Simulation summary

initial complex formed between BCl(OH)2 and H2O in the gas phase before protolytic cleavage to B(OH)3 and HCl, total electron spin 0 / ωB97X-D3(BJ) / distance between the H and Cl atoms that become bonded in the reaction 2.62 Å / H-Cl Mayer bond order (bond formed by the reaction) 0.04
the reactant complex of the gas-phase protolysis AlCl3 + CH3CH2OH → Al(CH3CH2O)Cl2 + HCl, singlet / ωB97X-D3(BJ) / distance between the H and Cl atoms that become bonded in the reaction 2.74 Å / H-Cl Mayer bond order (bond formed by the reaction) 0.00
the transition state of the gas-phase silylation WO2Cl2 + SiHCl3 → WO2(SiCl3)Cl + HCl, singlet path / ωB97X-D3(BJ) / H···Cl separation in the nascent bond 1.45 Å / Mayer's bond order for the nascent hydrogen-chlorine bond 0.53
gas-phase protonolysis TS for WO(OH)2Cl2 + H2O → WO(OH)3Cl + HCl, on the singlet surface / ωB97X-D3(BJ) / H···Cl separation in the nascent bond 1.43 Å / Mayer's bond order for the nascent hydrogen-chlorine bond 0.67
transition state of the gas-phase silylation Mo((CH3)3CN)2Cl2 + SiH4 → Mo((CH3)3CN)2(SiH3)Cl + HCl, on the singlet surface / ωB97X-D3(BJ) / H···Cl separation in the nascent bond 1.47 Å / Mayer's bond order for the nascent hydrogen-chlorine bond 0.54
gas-phase protonolysis TS for RuCl3F + HF → RuCl2F2 + HCl, quintet path / ωB97X-D3(BJ) / H···Cl separation in the nascent bond 1.49 Å / Mayer's bond order for the nascent hydrogen-chlorine bond 0.57
RhCl2I + HI → RhClI2 + HCl (gas-phase protonolysis) / ωB97X-D3(BJ) / r(H–Cl) for the bond formed in the second product 1.28 Å / Mayer bond index for the H-Cl bond formed in the second product 0.99
initial complex formed between IrCl(CO)3 and H2O2 in the gas phase before protolytic cleavage to Ir(OOH)(CO)3 and HCl, total electron spin 0 / ωB97X-D3(BJ) / distance between the H and Cl atoms that become bonded in the reaction 2.30 Å / H-Cl Mayer bond order (bond formed by the reaction) 0.08
initial complex formed between WO(NH2)Cl3 and NH3 in the gas phase before protolytic cleavage to WO(NH2)2Cl2 and HCl, total electron spin 0 / ωB97X-D3(BJ) / distance between the H and Cl atoms that become bonded in the reaction 2.68 Å / H-Cl Mayer bond order (bond formed by the reaction) 0.02
gas-phase protonolysis TS for Mo(CH3O)Cl3 + CH3OH → Mo(CH3O)2Cl2 + HCl, on the S = 1 surface / ωB97X-D3(BJ) / H···Cl separation in the nascent bond 1.44 Å / Mayer's bond order for the nascent hydrogen-chlorine bond 0.66
the transition state of the gas-phase protolysis VCl4 + (CH3)3CNH2 → V((CH3)3CNH)Cl3 + HCl, doublet path / ωB97X-D3(BJ) / H···Cl separation in the nascent bond 1.48 Å / Mayer's bond order for the nascent hydrogen-chlorine bond 0.63